First-principles data

PBEsol gives ZrTaCo₄ [F-43m, #216] a DOS within ~0.4 eV of E_F of 1.327 states/eV per atom, a spin polarization P close to the Fermi level of -14.73 % and a maximum local spin moment of 0.414 Bohr magnetons. PBEsol gives MnCoPt6Pd2Ni2 [Pm] a DOS within ~0.4 eV of E_F of 1.224 states/eV per atom, a spin polarization P close to the Fermi level of -23.40 % and a maximum local spin moment of 3.588 Bohr magnetons. r²SCAN gives the (100) facet of TiCu₂ [Cmcm, #63] (3.9 Å thick film) a nearest-neighbor distance averaged over all atoms of 2.568 angstrom, a height difference between the highest and lowest nuclei in the film of 2.690 angstrom and a minimum atomic pair distance r_min of 2.568 angstrom. r2SCAN+D3(BJ) gives an atomically thin sheet of 3R-Lu₂CCl₂ (1-layer) a CBM depth below vacuum of 4.60 eV. PBEsol predicts that the (010) surface of MnCoAlB2 [Amm2] (8.7 Å film) has a nearest-neighbor distance averaged over all atoms of 1.971 angstrom, a height difference between the highest and lowest nuclei in the film of 7.305 angstrom and a minimum atomic pair distance r_min of 1.740 angstrom. PBEsol predicts that the (11-20) facet of Mn₂ZnC [R-3m, #166] (8.4 Å thick film) has a magnetization M of 1.00 μB/atom. r²SCAN gives the Au_{Al} defect in wurtzite AlN [P6₃mc, #186] (on 1 of 36 sublattice sites) a calculated widest gap in the density of states around E_F of 2.936 eV and a calculated energy gap between occupied and unoccupied states of 0.000 eV. As measured, undoped AlN (2H, P63mc) has a band gap of 6.2 eV (300 K). HSE06 predicts that B₄P₃As [P3m1, #156] has a calculated band gap of 1.60 eV.